crystal & symmetry & case & method & ΔV on adding one Fe atom [Å³] & net cell magnetic moment change ΔM for one added Fe atom [μ_B] \\
\hline
gadolinium gallium garnet (GGG) & - & Fe interstitial & r²SCAN & 19.6 & 2 \\
NiCu₃ intermetallic & Pm-3m & Fe interstitial & r²SCAN & 23.3 & 4.27 \\
nickel boride Ni₅B₂ & C2/c & Fe interstitial & r²SCAN & 14.6 & 4.77 \\
Ca2SnO4 & Pbam & interstitial Fe & r²SCAN & 15.8 & 4 \\